{"compound": "free-standing (112) slab of tetragonal (P42/nmc) HfO2 with 8 cation layers", "system": "3 adsorbed NH3 per face per 36 Å² surface unit cell, indices based on a 3.6 × 3.6 × 5.2 Å unit cell", "method": "r²SCAN on r²SCAN+rVV10 geometries", "remark": "not checked against measurements; the film left that phase as it relaxed, and what it became depends on the search; the bare film is only metastable", "E_ads per NH3 on the clean slab (negative if exothermic) [eV]": -1.388}
{"compound": "AlN(10-10), with one NH2 on each top Al and one H on each top N", "system": "band of the Al-N stretch of NH2 bonded to Al and Mo (mixed with the wag of NH2 bonded to Al; 2 modes per cell) at the reacting site after the step N-H* + MoO2Cl2 → N-MoO2Cl* + HCl, 0.9 nm² cell", "method": "rev-vdW-DF2", "remark": "not checked against measurements; the product may have lower forms; less sure, as it couples to atoms that were held", "integrated IR absorption intensity per cell, polarised along the surface normal [km/mol]": 14}
{"compound": "θ-Al2O3", "system": "aluminum vacancy neighboring a nitrogen-on-oxygen substitution (V_Al–N_O), charge -1, spin 1/2, on the Al site with 4 O at a mean 1.77 Å and the O site with 3 Al at a mean 1.79 Å, about C1 symmetry, nucleus: O with 4 Al at 1.78 to 2.03 Å, 2.89 Å from the atom with the most spin", "method": "HSE", "remark": "this charge is never the stable one", "¹⁷O HFC principal value Aii (lowest in magnitude) [MHz]": -2.81, "¹⁷O HFC principal value Aii (second largest in magnitude) [MHz]": -2.84, "¹⁷O A-tensor eigenvalue of largest magnitude [MHz]": -7.87, "core-polarization contribution to the ¹⁷O isotropic hyperfine coupling constant [MHz]": 1.08}
{"compound": "GaN", "system": "interstitial lithium atom neighboring a calcium-on-gallium substitution (Li_i–Ca_Ga), charge +1, spin 1/2, about Cs symmetry, nucleus: Ga with 4 N at 1.93 to 1.95 Å, 4.6 Å from the atom with the most spin, mean of 2 alike", "method": "r²SCAN on HSE06 geometries", "remark": "the isotropic part lacks core polarization; in a test radical the isotropic part was over 25% off the all-electron value", "Fermi contact term for ⁶⁹Ga [MHz]": -9.54, "axial hyperfine coupling constant b of ⁶⁹Ga (with A∥ = a + 2b) [MHz]": 3.75}
{"compound": "hafnon (HfSiO4)", "system": "vanadium-on-hafnium substitution, charge -2, spin 3/2, about C2v symmetry, nucleus: Si with 4 O at 1.60 to 1.64 Å, 3.73 Å from the atom with the most spin, mean of 2 alike", "method": "HSE", "remark": "the isotropic part lacks core polarization", "isotropic ²⁹Si hyperfine parameter A_iso [MHz]": -5.25, "axial spin-dipolar term b of the ²⁹Si A-tensor (A∥ = a_iso + 2b) [MHz]": -0.47}
{"compound": "HfZrO4", "space_group": "Pc", "system": "oxygen interstitial (O_i), spin state with total moment 1 μB for defect charge +1 and 0 μB for defect charge 0", "method": "HSE06 + one-dimensional multiphonon theory", "remark": "one charge is never the lowest (negative U); the carrier changes its orbital on the way; the host also self-traps holes; from an extrapolated curve; depends on where the coupling is taken; such values missed their lab check badly, and real capture can be far faster", "hole trapping cross-section at room temperature, direct multiphonon mechanism, trap charge 0 before capture [cm²]": 2.6e-16, "hole trapping cross-section at 150 K, direct multiphonon mechanism, trap charge 0 before capture [cm²]": 3.6e-16, "hole trapping cross-section at 450 K, direct multiphonon mechanism, trap charge 0 before capture [cm²]": 2.1e-16, "hole capture coefficient Cp at room temperature by direct multiphonon capture, initial charge state 0 [cm³/s]": 1.9e-09, "activation energy of the hole capture cross section near 300 K for charge state 0 [eV]": -0.01}
{"compound": "(benzene)(1,3-cyclohexadiene)ruthenium adsorbed on bare RuAl(110)", "system": "undissociated, 1.00 molecules/nm²", "method": "rev-vdW-DF2", "remark": "partly dissociated, with a bond stretched by over 18%; at best metastable, as a reacted form is lower in r2SCAN+rVV10", "shortest bond length between adsorbate Ru and surface Ru [Å]": 2.38}
{"compound": "Si", "system": "interstitial copper atom neighboring a substitutional germanium impurity (Cu_i–Ge_Si), charge 0, spin 1/2, about C2v symmetry, nucleus: Si with 4 Si at 2.35 to 2.39 Å and 1 Cu at 2.42 Å, 2.42 Å from the atom with the most spin, mean of 2 alike", "method": "r²SCAN on HSE06 geometries", "remark": "probably depends on the cell's size", "N↑ − N↓ in the atom's Voronoi cell [electrons]": 0.018}